r2SCAN+rVV10//rev-vdW-DF2 run on reaction 4/3 RuOF4(g) + 4/3 SiH4(g) → Ru(s) + 1/3 RuO4(g) + 4/3 SiF4(g) + 8/3 H2(g) (remark: this method missed its lab check, putting depositions too far uphill) finished: reaction energy (electronic) = -11.48 eV, reaction free energy ΔG(T = 200 °C, pi = 1 bar for each gas) = -12.24 eV, reaction free energy ΔG(T = 300 °C, pi = 1 bar for each gas) = -12.39 eV, reaction free energy ΔG(T = 400 °C, pi = 1 bar for each gas) = -12.54 eV